Simulation summary

With r2SCAN, we obtain for Al5IrCo4 (space group C2/m) a lattice constant a of 7.016 Å, a lattice constant b of 4.049 Å, a lattice constant c of 8.602 Å, a density of 7.950 g/cm³, a mean distance to the nearest neighbour of 2.435 Å and a mean distance from Ir to its 8 nearest neighbours of 2.514 Å.
Calculations on the (0001) surface plane of CoFe6 (space group R-3m) (5.7 Å film) with PBEsol+SOC yield a surface energy of 3.15 J/m2.
Calculations on a neutral Ti vacancy (site 2 of 2) in ZrTi4NbN6 (space group P2/m) (24-atom cell, from the pure elements) with PBEsol (remark: doubtful) yield a formation energy of 3.19 eV.
With HISS, we obtain for the (100) surface plane of AlMg2NaS4 (space group I-42m) (9.0 Å film) (remark: doubtful: it includes the strain energy of another functional's geometry) a surface energy of 0.82 J/m2.
With r²SCAN+D3(BJ)-ATM, we obtain for a neutral S vacancy (next to 2 Sn and 1 Zr) in ZrSnS4 (space group C2/m) (36-atom cell) a calculated widest gap near the Fermi level of 1.303 eV and a calculated gap between filled and empty levels of 0.000 eV.
Calculations on the (100) surface plane of NiIrSr2O6 (space group I4/m) (5.5 Å film) with PBEsol yield a density of states within about 0.2 eV of the Fermi level of 0.402 states/eV per atom, a spin polarisation near the Fermi level of 5.77 % and a largest spin moment on one atom of 0.769 μB.
With LDA, we obtain for ScSbSe3 (space group R3m) a hole mass (harmonic mean over directions) of 0.637 m_e, a shear modulus (Hill average) of 27.25 GPa, a Young's modulus (Hill average) of 67.63 GPa, an elastic constant C11 of 98.64 GPa and an elastic constant C12 of 29.49 GPa.
With rev-vdW-DF2, we obtain for a neutral yttrium-on-scandium antisite (Y_Sc) (site 1 of 4) in AlSc4YN6 (space group Pm) (24-atom cell) a calculated widest gap near the Fermi level of 0.209 eV and a calculated gap between filled and empty levels of 0.209 eV.
With LDA, we obtain for a molybdenum dopant on a germanium site (Mo_Ge) (next to 3 Co and 6 Ti) in CoTiGe (space group P31m) (1 in 9) (remark: doubtful: it includes the strain energy of another functional's geometry) a substitution energy of 2.71 eV.
Calculations on a freestanding sheet of Sb4STe5 (space group Cm) (3 layers) with PBEsol (remark: doubtful) yield an electron affinity of 4.32 eV.
With MS2, we obtain for a neutral missing sulfur atom (v_S) (site 1 of 5) in Pt2Sn2S7Te (space group Cm) (24-atom cell) a calculated widest gap near the Fermi level of 0.454 eV and a calculated gap between filled and empty levels of 0.454 eV.
Calculations on In15V (space group Fmm2) (middle pair) with r2SCAN yield a shortest distance between the two V atoms of 5.099 Å.
With PBEsol, we obtain for the (10-11) surface plane of Sn2Mg2Ca2Ba (space group R-3m) (4.3 Å film) a density of states within about 0.2 eV of the Fermi level of 0.619 states/eV per atom.
Calculations on Co4RbKSe4 (space group Cmmm) with HSE06 (remark: doubtful) yield a formation energy of -0.84 eV/atom.
Calculations on a neutral W vacancy in TaWSi (space group Pnma) (24-atom cell, from the pure elements) with HSE06 (remark: doubtful: it includes the strain energy of another functional's geometry) yield a formation energy of 0.88 eV.
With N12, we obtain for Ba4O3 (space group P-43m) a bulk modulus of 34 GPa.
Calculations on a phosphorus dopant on a nitrogen site (P_N) (site 2 of 7) in AlSc5YN7 (space group Cm) (1 in 14) with SevenNet-0 (machine-learned potential) yield a substitution energy of 1.66 eV.
Calculations on the (100) surface plane of BaLi2GeO4 (space group I-42m) (8.1 Å film) with HSE06 yield a calculated band gap of 4.40 eV.
With PBEsol, we obtain for Lu substituting for Tb in Ba3Tb2O5Cl2 (space group I4/mmm) (1 in 4) a lattice constant a of 4.380 Å, a lattice constant c of 24.66 Å, a mean distance from the doped site to its 5 nearest neighbours of 2.158 Å and a change in volume per atom of -1.109 %.
Calculations on CaMgAl4 (space group F-43m) with HSE06 yield a density of states within about 0.4 eV of the Fermi level of 0.449 states/eV per atom.
Calculations on a neutral missing nitrogen atom (v_N) (next to 2 Ca, 3 Hf and 1 Sc) in Hf2ScCaN4 (space group Imma) (32-atom cell, from the pure elements) with r²SCAN+SOC (remark: doubtful: it includes the strain energy of another functional's geometry) yield a formation energy of 4.44 eV.
With r2SCAN, we obtain for HfCo6Si4 (space group P-6m2) a volume of 11.6 Å³/atom.
Calculations on the (10-10) surface of HfZr2C3 (space group P-3m1) (14.2 Å film) with WC yield a density of states within about 0.2 eV of the Fermi level of 0.360 states/eV per atom.
With r²SCAN+rVV10, we obtain for the (100) surface of LaRh2B2N (space group I4/mmm) (3.9 Å film) a surface energy of 2.17 J/m2.